Simulation summary

We ran HSE06-D3(BJ)//r2SCAN+rVV10 on the reaction [C4H9S]* + Ru(EtCp)2 → EtCp* + [C4H9S]Ru(EtCp) (Ru(EtCp)2 = bis(ethylcyclopentadienyl)ruthenium) at a full inhibitor layer of butanethiol (bound by BuSH + OH* → C4H9S* + H2O; 5.2 per nm²) on a-InGaZnO$_{4}$ with an OH site density of 6.9 sites/nm² (1.16 nm² supercell) (remark: not checked against measurements; from a constrained structure, not a true saddle; one patch of a glass that a learned potential made; the slab has a lower form) and found that its saddle-point energy relative to the isolated reactants is 3.25 eV and its barrier height measured from the adsorbed state is 3.96 eV.
When the reaction Si(OH)(NH$_{2}$)$_{2}$(N(SiH$_{3}$)$_{2}$) + H$_{2}$O = Si(OH)$_{2}$(NH$_{2}$)$_{2}$ + SiH$_{3}$(NHSiH$_{3}$) (aqueous, as written) (1 molar in pure water, molecules treated as undissociated, explicit solvent omitted) is calculated with LC-ωPBE-D3(BJ)/SMD//B3LYP-D4 (remark: checked against only a few measurements), the Δ$_{r}$G(25 °C) is -33.7 kJ mol⁻¹.
We ran DD-r2SCAN on a defect pair of Si substituting for Hf and F substituting for O in ferroelectric orthorhombic hafnia (ground-state configuration in each charge state) (remark: not checked against measurements) and found that its min eig(P$_{ij}$), elastic dipole tensor, q = +1, E$_{F}$ − E$_{VBM}$ = 0 (positive for expansion) is -1.1 eV, its P$_{2}$ (principal elastic dipole components ordered P$_{1}$ ≤ P$_{2}$ ≤ P$_{3}$, positive = expansive), q = +1, E$_{F}$ = E$_{VBM}$ is 9.3 eV and its highest principal component of the elastic dipole tensor, P$_{max}$ (charge state +1, Fermi level at the valence band maximum, positive for expansion of the host) is 9.6 eV.
We ran HSE06 on interstitial Ru in hexagonal La2O3 in P-3m1 (with the pure elements as reservoirs) (remark: a lower state may be missing; a hybrid suits this metal reservoir poorly; not checked against measurements) and found that its formation energy at the VBM for charge state 0 is 4.82 eV.
When the reaction Ru(chd)(CO)3* + O* → Ru(cyclo[CH2CHCHCHCHCH])(CO)3* + OH* on Ru(0001) (chd: 1,3-cyclohexadiene) is calculated with harmonic transition-state theory on rev-vdW-DF2 (remark: this method missed its lab check on barriers), the log10 of the forward rate constant in s⁻¹ at 200 °C, per site at unit coverages is -4.2, the log10 of the forward rate constant in s⁻¹ at 300 °C, per site at unit coverages is -1.2, the log10 of the forward rate constant in s⁻¹ at 400 °C, per site at unit coverages is 0.9 and the log10(k$_{rev}$/s⁻¹) at 300 °C, per site at unit coverages is -0.2.
We ran r²SCAN on a regular Hf atom (as a self-trapping site) near the interface of amorphous HfO2 on amorphous SiO2 (1.7 Å into the amorphous HfO2 from interface 1, at a site bonded to 6 O) (remark: one site in one model; shallow levels aren't counted) and found that its stable charge state at the VBM of amorphous HfO$_{2}$ is 0.00 e and its charge state of lowest formation energy at the conduction band minimum of amorphous HfO$_{2}$ is -1 e.
We ran r2SCAN-D4/SMD//B3LYP-D4 on the reaction of the OH⁻ anion with Si(OH)$_{2}$F–OSiH$_{3}$ (model compound for SiO$_{2}$) that cleaves the Si–O linkage in water (no further explicit waters, etchant at 1 mol/L, associative path) (remark: this method missed its lab check; the change with temperature is unreliable; with so few waters the separated reactants lie too high, so the etchant seems too reactive) and found that its decadic logarithm of the Eyring–Polanyi rate per bond in s⁻¹ at 80 °C with etchant at 1 mol dm⁻³ is 4.6.
When one In dopant at a first-layer Pt lattice site of the Pt(111) slab is calculated with rev-vdW-DF2 (remark: this method missed its lab check on pure metals), the In-on-Pt defect formation energy E$_{f}$ (chemical potentials: gas-phase InH$_{3}$ − 3/2 H$_{2}$ for In, elemental solid for Pt) is -4.17 eV and the E$_{seg}$ (vs. equivalent site 4.6 Å deep, negative when this site is preferred) is -0.74 eV.
We ran r2SCAN+rVV10//rev-vdW-DF2 on CH$_{3}$CH dissociation into CH$_{3}$ and CH on the Al-terminated (110) surface of γ-TiAl (remark: the same calculation in rev-vdW-DF2 missed its lab check; the slab's lower magnetic state isn't used) and found that its reaction barrier measured from the adsorbed reactant is 1.48 eV.
We ran r2SCAN ΔSCF on r2SCAN+rVV10 geometries on a surface Si atom (bonded to H and 2 Si, and to C of the adsorbate; 1.4 Å below the adsorbate-free surface's top heavy atom) beside reacted hexafluoroacetylacetone (enol) (inserted into a surface Si-Si bond) on Si(100)-(2×1), with one OH and one H on each dimer, and every OH on the same side of the row (coverage 0.85 per nm²) (remark: its lab check passed, but had no case like this; other products may be lower) and found that its binding energy E$_{b}$ of the silicon 2p3/2 level with respect to the vacuum level of the surface without adsorbates (calibrated to one measured line) is 104.28 eV, its binding energy offset of the silicon 2p3/2 photoemission peak from the substrate's own peak is 0.71 eV, its Si 2p3/2 CLS in the initial-state approximation, relative to the substrate peak is 0.27 eV and its ΔBE_final(Si 2p3/2) vs. substrate peak is 0.44 eV.
When a defect pair of C substituting for O and C substituting for O in quartz (silica) in P3$_{2}$21, No. 154 (charge -1, spin 1/2, about C1 symmetry, nucleus: C with 1 C at 1.48 Å and 2 Si at 1.80 to 1.81 Å, part of the defect and with the most spin) is calculated with HSE06, the ¹³C hyperfine tensor eigenvalue with the smallest absolute value is -10.5 MHz, the ¹³C hyperfine principal value A$_{2}$ (intermediate in magnitude) is -12.1 MHz, the largest-magnitude principal component of the carbon-13 HFC tensor is 91.1 MHz and the core contribution to A$_{iso}$(¹³C) is -38.8 MHz.
We ran optB88-vdW//rev-vdW-DF2 on SiCl3I adsorbed on Si-terminated PtSi(011) (axes b < a < c) (remark: the same calculation in rev-vdW-DF2 missed its lab check) and found that its adsorption energy ΔE$_{ads}$ (exothermic negative) is -0.61 eV and its formation energy ΔE$_{f}$ with respect to gaseous HCl, SiH$_{4}$, HI and H$_{2}$ is -3.70 eV.
When ZrO$_{2}$, tetragonal, S.G. P42/nmc, cation sites 6.25% Lu and 6.25% Nb (zero external stress, random alloy modelled by one Zr$_{28}$Lu$_{2}$Nb$_{2}$O$_{64}$ SQS) is calculated with PBEsol (remark: the same calculation in r2SCAN+rVV10 missed its lab check), the energy relative to the polar orthorhombic Pca2_1 phase is 18.3 meV per formula unit.
We ran r²SCAN on an O atom (bonded to 2 In and 1 Ga at 1.79 to 2.24 Å) in In-Ga-Zn oxide (amorphous, 2:2:1 metal atomic ratio) (sample 3, generated by quenching, no defect introduced) (remark: such values missed their lab check; a learned potential made the glass) and found that its ¹⁷O C_Q is 5.08 MHz and its electric field gradient asymmetry parameter is 0.32.
We ran r²SCAN on amorphous gallium zinc oxide (1:5 Ga:Zn) with one O replaced by N (parent site O, CN = 3: Ga 1.81 Å, Zn 1.86 Å, Zn 1.92 Å, Fermi level: CBM, references: ½N$_{2}$, ½O$_{2}$) (remark: a learned potential made the glass; not checked against measurements, and a related check on crystals missed; one site in one model; includes a lasting rearrangement of the glass) and found that its E$_{f}$ (q = +1) is 4.66 eV.
We ran rev-vdW-DF2 on isolated K atom on defective free-standing ML 1H-TaS$_{2}$ (one V_S, upper S sublayer) (binding site reached from above, in-plane periodic sheet, 47 atoms per cell excluding the adatom) and found that its adatom-side work function is 4.84 eV.
We ran LDA on r2SCAN+rVV10 geometries on a free-standing (100) slab of antipolar orthorhombic (Pbca) Hf$_{0.5}$Zr$_{0.5}$O$_{2}$ with 3 cation layers (indices defined for lattice constants 10.0, 5.2, 5.1 Å, hafnium and zirconium occupying alternate planes, nothing adsorbed) (remark: not checked against measurements) and found that its E(parent bulk) − E(monoclinic P21/c bulk) is 26.8 meV per cation.
We ran one-shot HSE06 on r2SCAN+rVV10 orbitals and geometries on a slab model of the monoclinic ZrO$_{2}$ (010) surface (P21/c, free-standing, 6 cation layers) (NH substituted for O on both faces, 1 per face per 27 Å² cell) (remark: this method missed its lab check; sensitive to the arrangement of H; the k-mesh can miss a band edge) and found that its IP (bulk VBM, average of both sides) is 7.72 eV.
We ran LAK ΔSCF on r2SCAN geometries on an O atom (of a hydroxyl; neighbours Zn at 1.93 Å (which has 4 O), Zn at 2.01 Å (4 O); H at 0.970 Å; 0.97 Å from the defect) at interstitial H (charge +1; as a hydroxyl; nearest metals Zn at 2.5 Å, Zn at 2.7 Å, Zn at 2.8 Å, Ga at 2.8 Å and Ga at 3.1 Å) in amorphous Ga-Zn mixed oxide with a molar Ga-to-Zn ratio of 1:2 (remark: a learned potential made the glass; includes a lasting rearrangement of the glass; without the cell's charged background, about 0.2 eV higher per unit of positive charge) and found that its O 1s core-level binding energy shift relative to the O average in the defect-free film is 0.73 eV.
When SiH$_{2}$Cl$_{2}$(ads) → SiHCl$_{2}$(ads) + H(ads) on CoSi$_{2}$(111) (Si termination, Si precoverage 16.1 nm⁻²) (surface cell area 1.12 nm²) is calculated with rev-vdW-DF2 (remark: not checked against measurements), the Δ$_{r}$E for separately adsorbed species is -0.82 eV.
When Mg_Al in Al$_{3}$Sc(111) (top surface layer, Al/Sc-terminated) is calculated with r2SCAN+rVV10 on rescaled rev-vdW-DF2 geometries (remark: the same calculation in rev-vdW-DF2 missed its lab check on pure metals), the substitution energy E$_{sub}$ (Mg on the Al site, elemental solid reference states) is 0.43 eV and the E$_{seg}$ (vs. equivalent site 4.9 Å deep, negative when this site is preferred) is -0.19 eV.
We ran HSE06-D3(BJ)//r2SCAN+rVV10 on the reaction Ge-H* + SiHCl3 → Ge-Cl* + SiH2Cl2 on H-covered Si$_{0.5}$Ge$_{0.5}$(100)-(2×1) in which both atoms of every dimer carry one H each (1.22 nm² supercell) (remark: r2SCAN+rVV10 missed its lab check on barriers; one random arrangement of the alloy) and found that its barrier height measured from the adsorbed state is 1.40 eV and its saddle-point energy relative to the isolated reactants is 0.92 eV.
We ran r2SCAN+rVV10//rev-vdW-DF2 on the reaction Mo((CH3)3CN)2(NH)* → Mo((CH3)3CN)2N* + H* on Mo/N-terminated β-Mo2N(001) (remark: the same calculation in rev-vdW-DF2 missed its lab check; the program warned about an electronic state) and found that its reaction barrier measured from the adsorbed reactant is 1.22 eV.
When dissociation of adsorbed Si$_{2}$H$_{6}$ into 2 adsorbed SiH$_{3}$ on Mo(110) at a Cl precoverage of 5.3 nm⁻² (surface cell area 1.12 nm²) is calculated with r2SCAN+rVV10//rev-vdW-DF2 (remark: the same calculation in rev-vdW-DF2 missed its lab check on clean surfaces' barriers; the layer rearranges into a higher form than its reference, and a lower one may exist), the E$_{a}$ of the reverse step, with the products adsorbed apart as the reference is 1.29 eV and the E$_{TS}$ − E(gas-phase reactant) is -2.54 eV.